Compound	Symmetry	System	Theory	Remark	A_iso(¹³⁹La) [MHz]	Lanthanum-139 axial hyperfine parameter b (with A∥ = a + 2b) [MHz]
hexagonal La2O3	P-3m1	N–N complex (N_{O}–N_{O}), charge +2, spin 1, on the O site with 6 La at a mean 2.73 Å and the O site with 4 La at a mean 2.39 Å, about Cs symmetry, nucleus: La with 6 O at 2.32 to 2.83 Å and 2 N at 2.61 to 2.93 Å, 2.93 Å from the atom with the most spin	PBEsol on HSE06 geometries	the isotropic part lacks core polarization	3.31	5.08